First-principles data

r2SCAN+SOC predicts that Y2AlAg in Fm-3m has a density of states within about 0.2 eV of the Fermi level of 0.614 states/eV per atom and a mean Fermi velocity of 3.386 10⁵ m/s. In the lab, unstrained SrFeO3 (cubic perovskite, Pm-3m) shows an ordered moment of 2.7 μB (for Fe, spiral order, near-stoichiometric oxygen). DFT-PBEsol predicts that cubic perovskite SrFeO3 in #221 (-3% biaxial strain parallel to (110)) has a density of states within about 0.2 eV of the Fermi level of 0.225 states/eV per atom, a spin polarisation near the Fermi level of -32.67 %, a largest spin moment on one atom of 2.629 μB, an energy relative to the unstrained cell of 24.06 meV/atom and a mean in-plane stress, positive in tension of -12.02 GPa. AM05 predicts that Ti3Co in #71 (shear strain of +4.5% between the [100] and [001] directions) has a density of states within about 0.2 eV of the Fermi level of 1.203 states/eV per atom, a mean Fermi velocity of 2.388 10⁵ m/s, an energy relative to the unstrained cell of 6.089 meV/atom and a shear stress of 2.986 GPa. LDA (VWN) gives Pd3Au in #139 (-2.25% biaxial strain in (100), no Poisson relaxation) a density of states within about 0.2 eV of the Fermi level of 1.552 states/eV per atom and a mean Fermi velocity of 2.507 10⁵ m/s. DFT (LDA) predicts that Sc2In2O in #166 has a density of states within about 0.2 eV of the Fermi level of 0.437 states/eV per atom. r2SCAN+rVV10 gives TiCoSi in #189 (remark: doubtful: the average over energy may be far from the value at the Fermi level itself, and can even change the other way) a density of states within about 0.2 eV of the Fermi level of 0.654 states/eV per atom. WC predicts that TaPt in P4/nmm has a density of states within about 0.2 eV of the Fermi level of 0.471 states/eV per atom and a mean Fermi velocity of 5.541 10⁵ m/s. r2SCAN+SOC predicts that Ni2AuCd in #123 (+1% strain applied along the [100] axis) has a density of states within about 0.2 eV of the Fermi level of 0.866 states/eV per atom, a mean Fermi velocity of 2.993 10⁵ m/s, an energy relative to the unstrained cell of 0.141 meV/atom and a uniaxial stress, positive in tension of 0.626 GPa. TPSS predicts that ZrMo2SiC4 in #156 (+0.5% biaxial strain parallel to (10-10)) has a density of states within about 0.2 eV of the Fermi level of 0.336 states/eV per atom. OFR2 gives TaMo5 in #164 a density of states within about 0.2 eV of the Fermi level of 0.528 states/eV per atom. DFT-PBEsol gives Na2PtP2 in #63 a density of states within about 0.2 eV of the Fermi level of 0.134 states/eV per atom. mBEEF predicts that Mg3Pt3Ge in #166 has a density of states within about 0.2 eV of the Fermi level of 0.388 states/eV per atom. MS1 gives NbRh3 in Pm-3m a density of states within about 0.2 eV of the Fermi level of 0.443 states/eV per atom and a mean Fermi velocity of 5.853 10⁵ m/s. WC predicts that Ta3Cu2 in I4/mmm has a density of states within about 0.2 eV of the Fermi level of 0.577 states/eV per atom. DFT-PBEsol gives La2NiAg in R3m a density of states within about 0.2 eV of the Fermi level of 0.787 states/eV per atom, a mean Fermi velocity of 3.092 10⁵ m/s, a shear modulus (Hill average) of 10.29 GPa, a Young's modulus (Hill average) of 28.99 GPa, an elastic constant C11 of 59.10 GPa and an elastic constant C12 of 50.23 GPa. DFT-PBEsol gives Ta4Nb5 in #164 (with the lattice vectors of Ta4W5) a density of states within about 0.2 eV of the Fermi level of 1.236 states/eV per atom.